Computed values

Compound; Space group; System; Method; Remark; Result
Al3AsSb2 (10-10); P63mc, hexagonal; film 3.7 angstroms in thickness; hybrid DFT (HSE06); -; "⟨dNN⟩ 2.508 Å; slab thickness between the outermost nuclei 2.238 Å; min. internuclear distance 2.393 Å"
Ta3Co5; Cmmm; -; DFT (r2SCAN); -; DOS within ~0.4 eV of EF 0.871 states/eV per atom
Ca5Mg; P-6m2, hexagonal; neutral Ca vacancy (site 2 of 3), 24-atom simulation cell, Mg-rich chemical potentials; DFT-PBEsol; -; formation energy 0.8 eV
ordered In0.2Ga0.8Sb; Imm2, orthorhombic; -; r2SCANh; -; "onset of the high-absorption region (α ≥ 10/μm) 1.875 eV; spectral reflectance at 589 nm 44.58 %; RI at 193 nm 0.955; extinction coefficient κ (λ = 193 nm) 2.511"
CsCl-type RuSi; Pm-3m; -; rev-vdW-DF2; -; DOS within ~0.4 eV of EF 0.167 states/eV per atom
Hg2Zn5Se7; Imm2, orthorhombic; neutral Se vacancy (site 2 of 4), periodic cell with 28 atoms; hybrid DFT (HSE06); -; "avg. 1NN radial relaxation around the defect (+ outward, − inward) -0.131 Å; largest host-atom relaxation distance 0.681 Å"
ordered AlP0.2Sb0.8 (11-20); R3m, rhombohedral; film 8.5 angstroms in thickness; hybrid DFT (HSE06); -; electron affinity (EA) 4.0 eV
Sr4Mg3Ag (110); P4/mmm, tetragonal; film 14.3 angstroms in thickness; DFT-PBEsol; -; work function φ 2.8 eV
ordered InCl0.6I0.4; C2/m, monoclinic; -; WC; -; calculated minimum direct band gap 1.377 eV
V7Sn (100); I4/mmm, tetragonal; film 4.3 angstroms in thickness; r2SCAN+SOC; doubtful: it includes the strain energy of another functional's geometry; E_surf 2.2 J m⁻²
ZrPtSSe3; Pm; -; HSE06+D3(BJ); -; "calculated maximum gap around the Fermi energy 0.786 eV; calculated energy of the lowest unoccupied state relative to the highest occupied state 0.786 eV"
LiSnBr3; P21/m; (010) surface, 6.5 Å film; DFT (r2SCAN); -; "⟨dNN⟩ 2.550 Å; slab thickness between the outermost nuclei 4.320 Å; min. internuclear distance 2.409 Å"